Within HSE06, BaSF₆ [No. 5] is found to have a calculated E_g (direct) of 6.22 eV and a bandgap calculated with spin–orbit coupling (SOC) of 6.05 eV. Within r2SCAN, La₈MgCo₂ [No. 12] is found to have a bare plasma frequency ω_pl of 2.18 eV, a root-mean-square Fermi velocity of 2.45 ×10⁵ m/s, a ρλ of 28.2 ×10⁻¹⁶ Ω m², a minimum plasma frequency of 1.86 eV, a maximum plasma frequency of 2.60 eV and a ρ_0λ along the best axis of 21.4 ×10⁻¹⁶ Ω m². Within r²SCAN+rVV10, La6RuBi2 [P-62m] is found to have a calculated energy band gap of 0.00 eV. Within r2SCAN, CuCo₅Se₈ [No. 216] is found to have an average net Bader charge per Cu atom of 0.44 e, an average net Bader charge per Co atom of 0.61 e and an average net Bader charge per Se atom of -0.43 e. Within r²SCAN+rVV10, Rb2La2PaSe6 [C2/m] is found to have a calculated E_g (direct) of 0.88 eV and a bandgap calculated with spin–orbit coupling (SOC) of 0.70 eV. Within r²SCAN + spin-orbit coupling, BaAl₂TiO₆ [No. 15] is found to have a spin-orbit-induced spin splitting in the valence band of 0.00 meV, a valence-band spin-splitting strength α_v of 0.00 eV Å, a SOC-induced conduction-band spin splitting of 0.00 meV and a coefficient α of the linear-in-k spin splitting in the conduction band of 0.00 eV Å. MgZn₄Al [No. 71] was studied in r2SCAN, where its closest Zn–Zn contact distance equals 2.48 angstrom, its Zn–Al nearest-neighbor distance equals 2.80 angstrom and its Mg–Zn nearest-neighbor distance equals 2.91 angstrom. ordered YAs₀.₂₅P₀.₇₅ [No. 65] was studied in r2SCAN, where its free-carrier plasma energy without interband screening equals 1.64 eV, its lowest plasmon energy equals 10.94 eV, its solar absorptance of an opaque sample equals 63 %, its light transmittance τ_v of a 10 nm layer equals 41 %, its width of the hyperbolic frequency range equals 0.00 eV and its mean imaginary dielectric constant ε₂ due to interband transitions at wavelengths of 800 to 2500 nm equals 6.1. La₂PdN [No. 63] was studied in r2SCAN, where its La 5d orbital occupancy per atom equals 1.8, its barycentre of the filled part of the La 5d band referenced to the Fermi energy equals -2.46 eV, its La 4f orbital occupancy per atom equals 0.2, its barycentre of the filled part of the La 4f band referenced to the Fermi energy equals -2.51 eV, its Pd 4d orbital occupancy per atom equals 9.2 and its barycentre of the filled part of the Pd 4d band referenced to the Fermi energy equals -3.54 eV. Within r2SCAN, V₃Mn₂Fe [No. 123] (remark: metallic, and in good metals electrons carry most of the heat) is found to have a bulk modulus divided by modulus of rigidity of 1.15, a longitudinal wave velocity of 5.75 km s⁻¹, a v_t of 3.65 km s⁻¹, an average sound velocity of 4.01 km s⁻¹, a Debye temperature of 505 K and a κ_min of 1.3 W m-1 K-1. TbDyO₂(CN₂) [No. 156] was studied in HSE06 (remark: 4f levels left out), where its calculated energy band gap equals 5.17 eV. Cu₅As [No. 67] was studied in r2SCAN, where its reflectivity for light of wavelength 450 nm equals 61 %, its reflectivity for light of wavelength 550 nm equals 66 %, its reflectivity for light of wavelength 633 nm equals 69 % and its reflectivity for light of wavelength 650 nm equals 70 %. Within r2SCAN, Ti₃MoIr₂ [No. 123] is found to have a V_zz at the Mo nucleus of 10.1 ×10²¹ V/m², an asymmetry parameter of the electric field gradient at Mo of 0.00, a Mo NQCC (absolute value) of 5.38 MHz and a highest Mo NQR frequency of 1.61 MHz. Within r²SCAN+rVV10, La6AsP3S2 [C2/m] is found to have an average atomic basin volume of lanthanum from Bader analysis of 22.5 Å^3, an average atomic basin volume of arsenic from Bader analysis of 34.2 Å^3, an average atomic basin volume of phosphorus from Bader analysis of 32.1 Å^3 and an average atomic basin volume of sulfur from Bader analysis of 30.1 Å^3. Within r²SCAN+rVV10, TlHg2TcF6 [P21/m] is found to have a Tc 4d orbital occupancy per atom of 4.5, an occupied Tc 4d band centre relative to the VBM of -3.62 eV, a F 2p orbital occupancy per atom of 5.6 and an occupied F 2p band centre relative to the VBM of -4.53 eV. La₃PtO₇ [No. 63] was studied in r2SCAN, where its bare plasma frequency ω_pl equals 0.96 eV, its root-mean-square Fermi velocity equals 1.14 ×10⁵ m/s, its ρλ equals 65.6 ×10⁻¹⁶ Ω m², its minimum plasma frequency equals 0.73 eV, its maximum plasma frequency equals 1.14 eV and its ρ_0λ along the best axis equals 48.8 ×10⁻¹⁶ Ω m². Within r2SCAN, Sc₂RuPdC [No. 123] is found to have a V/N of 15.7 Å³ per atom. Within r2SCAN, TiTaCAs [No. 187] is found to have a N(E_F) including spin-orbit coupling of 0.20 per eV per atom. Within r²SCAN+U, Sr₂YCo₂GaO₇ [No. 46] is found to have a Ga NQCC (absolute value) of 33.7 MHz and a highest Ga NQR frequency of 16.9 MHz. ErRuSi [Pnma] was studied in r2SCAN, where its L* equals 74, its a* value equals 2, its yellowness (b*) equals 2 and its C* (CIELAB color) equals 3. Ta₄CoAs [No. 124] was studied in r2SCAN, where its free-carrier plasma energy without interband screening equals 2.09 eV, its smallest eigenvalue of the unscreened plasma frequency tensor equals 1.92 eV, its lowest plasmon energy equals 21.25 eV, its solar absorptance of an opaque sample equals 43 %, its light transmittance τ_v of a 10 nm layer equals 16 % and its width of the hyperbolic frequency range equals 0.00 eV. Tl₂VCl₅F [No. 107] was studied in r²SCAN+U+rVV10, where its E_form equals -1.51 eV/atom. Within r²SCAN+rVV10 shifted to the HSE06 gap, C₉H₇FO [No. 2] is found to have a photon energy at which the direct absorption coefficient reaches 1 μm⁻¹ of 4.48 eV, a calculated absorption onset relative to the band gap of 0.20 eV, a photon energy at which the direct absorption coefficient reaches 10 μm⁻¹ of 4.85 eV, a direct optical absorption coefficient α at λ = 589 nm of 0.00 per μm and a photovoltaic efficiency limit of a 0.5 μm film from direct optical transitions of 0.0 %. La₃InSe₂ [No. 71] was studied in r²SCAN+rVV10, where its La 5d projected DOS at the Fermi level (states/eV per La atom) equals 0.35, its La 4f projected DOS at the Fermi level (states/eV per La atom) equals 0.060, its In 5s projected DOS at the Fermi level (states/eV per In atom) equals 0.003, its In 5p projected DOS at the Fermi level (states/eV per In atom) equals 0.38 and its Se 4p projected DOS at the Fermi level (states/eV per Se atom) equals 0.037.